Calculated properties

At the RPBE level, the neutral point defect V$_\text{Nb}$ (next to 3 C and 3 N) in WNb$_{2}$CN$_{2}$ [No. 156] (24-atom cell, chemical potentials of the pure elements) (remark: doubtful: it includes the strain energy of another functional's geometry) shows an E$_{form}$ of 3.87 eV. At the PBE+D3(BJ) level, a neutral vacancy on the arsenic sublattice (V$_{\mathrm{As}}$) in BeGePAs [R3m, rhombohedral] (relative to the pure elements, supercell of 28 atoms) (remark: doubtful: it includes the strain energy of another functional's geometry) shows an E$_{form}$ of 2.00 eV. At the vdW-DF-cx level, neutral fluorine in an interstitial position (F$_{\mathrm{i}}$) in CdI2-type PtSe$_2$ (27-atom simulation cell, Se-rich chemical potentials) (remark: doubtful: it includes the strain energy of another functional's geometry) shows an E$_{form}$ of -0.24 eV. According to PBEsol, a neutral vacancy on the tellurium sublattice (V$_{\mathrm{Te}}$) (next to 2 Ge and 4 Sn) in ordered Sn$_{0.5}$Ge$_{0.5}$Te [P4/mmm, tetragonal] (relative to the pure elements, supercell of 32 atoms) (remark: doubtful) has an E$_{form}$ of 1.90 eV.